Si-I, In$_\text{Si}$–N$_\text{Si}$ pair, 0 charge state, C_3v configuration
functional: RPBE at r2SCAN's lattice
⟨d(N–Si)⟩ (defect N, 3 neighbors, 64-site cell, 1 k-point): 1.931 Å